Compound & System & Functional & Remark & Energy of the transition state relative to the gas-phase reactant [eV] \\
\hline
bond scission in Ru(CO)$_{4}$* to give Ru(CO)$_{3}$* and CO* on Ru(0001) with a pre-existing NH adlayer of density 7.9 nm⁻² & 1.02 nm² cell & r2SCAN+rVV10//rev-vdW-DF2 & the same calculation in rev-vdW-DF2 missed its lab check on clean surfaces' barriers; the layer rearranges into a higher form than its reference, and a lower one may exist & -3.96 \\
*MoO$_{2}$Br$_{2}$ → *MoO$_{2}$Br + *Br on NH*-precovered Mo(321), 12.6 NH* nm⁻² & 1.11 nm² cell & optB88-vdW//rev-vdW-DF2 & the same calculation in rev-vdW-DF2 missed its lab check on clean surfaces' barriers & -3.58 \\